Computed values

Within rev-vdW-DF2//r2SCAN+rVV10, the etch step (*O)SiF3 + SF4(g) → *OSF3 + SiF4(g) (SF4 breaking the last Si-O back bond; once the site has reacted with 1 HF) on hydroxylated α-quartz SiO2(0001) (9.7 geminal silanols/nm²) (simulation cell of 1.44 nm²) (remark: not checked against measurements) is found to have a ΔE_ads prior to reaction (< 0 when bound) of -0.27 eV, an energy of the separated products relative to the separated reactants of 0.41 eV, an energy of reaction for the most favourable site examined, with reactants and products at infinite separation of -0.18 eV and a ΔE (separated reactants → adsorbed products) of 0.32 eV.